Computed values

At the r2SCAN+rVV10 level, NiAg₂Cu₄ [I4mm] shows a volume of 12.8 Å³ per atom.

According to GGA-PBEsol, Co3Ni2Ag3 [Cmmm] has a volume of 12.8 Å³ per atom.

According to HISS, lutetium monosilicide (LuSi) [P2₁/m] has a volume of 19.9 Å³ per atom.

According to r²SCAN, HfZr₃V₄C₆N₂ [Pm] has a volume of 10.7 Å³ per atom.

According to GGA-PBEsol, AlGa₄Sb₃Se₃ [Pmm2] has a volume of 27.9 Å³ per atom.

At the PET-OMat-S (machine-learned potential) level, Nb₄AgAu₃In₄ [Imm2] shows a volume of 19.2 Å³ per atom.

At the MACE-MPA-0 (machine-learned potential) level, Ba₂Pt₂InSnGe₄ [P4mm] shows a volume of 24.0 Å³ per atom.

At the r²SCAN level, Al₅As₄Sb [Imm2] shows a volume of 24.1 Å³ per atom.